Computed values

TiTaCN (No. 160), (11-20) face, 6.1-Å-thick slab
functional: PBEsol
surface energy: 3.29 J/m2

ScAl3N4 (scandium aluminum nitride) (No. 156)
functional: PBEsol
volume: 11.3 Å³/atom

low quartz (SiO2), (0001) face, 7.3-Å-thick slab
functional: PBE0@PBE
calculated band gap: 6.41 eV
measured: bulk SiO2 (hexagonal, P3121): band gap 8.9 eV (direct)

WMo (Pmm2), (010) surface, 6.7 Å film
functional: PBEsol
density of states within about 0.2 eV of the Fermi level: 0.862 states/eV per atom